DFT results

A15 Nb3Rh, +2% (111) biaxial strain / MACE-MPA-0 (machine-learned potential) / strain energy 11.31 meV/atom / average in-plane stress (tensile positive) 5.128 GPa
α-rhombohedral boron, uniaxial strain ∥ [11-20]: +0.75% / MACE-MPA-0 (machine-learned potential) / strain energy 0.318 meV/atom / σ (uniaxial, tension positive) 1.877 GPa
CaBiAsO6 (P312), -0.5% biaxial strain in the (11-20) plane / MACE-MPA-0+D3(BJ) (machine-learned potential) / strain energy 0.349 meV/atom / average in-plane stress (tensile positive) -0.854 GPa
MnAg2AuS4 (I-42m), -0.5% biaxial strain in the (001) plane / MACE-MPA-0 (machine-learned potential) / strain energy 0.141 meV/atom / average in-plane stress (tensile positive) -0.193 GPa
In2AlN3 (I-4m2), +1.5% (001) biaxial strain, out-of-plane dimension fixed / r2SCAN-L / strain energy 5.777 meV/atom / average in-plane stress (tensile positive) 4.712 GPa
Ga3AlP2As2 (R3m), +3% (11-20) biaxial strain / LDA / strain energy 19.86 meV/atom / average in-plane stress (tensile positive) 4.869 GPa
ThTlInF6 (P-6), +3% biaxial strain in the (0001) plane, other dimensions held / PET-OMat-S (machine-learned potential) / strain energy 8.877 meV/atom / average in-plane stress (tensile positive) 2.430 GPa
zincite (zinc(II) oxide), -2% (10-10) biaxial strain / Tersoff (force field) / strain energy 4.912 meV/atom / average in-plane stress (tensile positive) -2.997 GPa